According to GGA-PBEsol, LaRu2Al2 [I4/mmm] has a volume of 18.6 Å³/atom.
According to LDA, cubic Ca4H5F3 [P-43m] has a volume of 12.4 Å³/atom.